Computed values

When interstitial O in amorphous In-Zn-O with an In/Zn atomic ratio of 1/1 (charge 0, as a peroxide ion, with O bonded to In at 2.16 Å, In at 2.16 Å, and O bonded to Zn at 2.01 Å, In at 2.23 Å) is calculated with r2SCAN (remark: a learned potential made the glass), the interatomic distance in the O–O bond is 1.486 angstrom, the harmonic frequency of the defect's highest localized mode with the host clamped is 875 cm⁻¹ and the Bader charge averaged over those O atoms is -0.71 e.

When holes self-trapped as a peroxide in the +2 charge state in amorphous gallium zinc oxide (Ga:Zn atomic ratio 5:1) (charge +2, as a peroxide ion, with O bonded to Ga at 1.92 Å, Ga at 2.15 Å, and O bonded to Zn at 1.91 Å, Zn at 2.16 Å) is calculated with r2SCAN (remark: a learned potential made the glass; the holes would rather be in the valence band), the interatomic distance in the O–O bond is 1.513 angstrom, the harmonic frequency of the defect's highest localized mode with the host clamped is 812 cm⁻¹ and the Bader charge averaged over those O atoms is -0.71 e.